[HSE06] O vacancy near the interface of SiO2 on the ±c polar faces of 4H-SiC, 3.1 Å into the amorphous SiO2 from interface 1, the Si face, (0001), of 4H-SiC against SiO2, total charge 0, reaction: Si-Si + NH3 → Si-NH2 + H-Si (remark: one path at one site in one model; the bonds that change differ from those named; an end point may not be fully relaxed; the reactants have a lower arrangement; not checked against measurements): initial-state energy on the reaction path, measured from the bare neutral site and isolated NH3 = 0.88 eV